Computed values

- Cu in Fm-3m, Al-Mn pair (Al on Cu's site and Mn on Cu's site), 108-site supercell, 4.40 Å apart, on lattice sites 4.37 Å apart, sharing 2 host neighbours: RPBE on rescaled r2SCAN geometries (remark: the same calculation in r2SCAN missed its lab check on indium's pairs in Cu and Ag) binding energy (positive if they attract) 0.010 eV